## CsGeSbI6 in P312
DFT-PBEsol results
remark: doubtful
hole effective mass (harmonic mean over directions): 3.478 m_0